Within r2SCANh, GaAg2BO4 (I-4, no. 82) is found to have an average volume per atom of 11.2 A^3/atom.
SrSn3O7 (P-1) was studied in r²SCAN, where its average volume per atom equals 12.5 A^3/atom.
Within HSEsol, PbCu16Be7Ge7SiTe32 (P1) is found to have an average volume per atom of 25.4 A^3/atom.
Within r2SCAN+rVV10, Sn3O4F4 (P21/c) is found to have an average volume per atom of 13.0 A^3/atom.
Within r²SCAN, PtY2LuC (C2/m, no. 12) is found to have an average volume per atom of 21.1 A^3/atom.
Au2SiS3 (Fmmm, no. 69) was studied in r2SCAN+rVV10, where its average volume per atom equals 28.4 A^3/atom.
Within r2SCAN+rVV10, Cr2Li2O7 (Pnma, no. 62) is found to have an average volume per atom of 17.3 A^3/atom.
Within r²SCAN, PaBiK2O6 (P4/mmm, no. 123) is found to have an average volume per atom of 15.5 A^3/atom.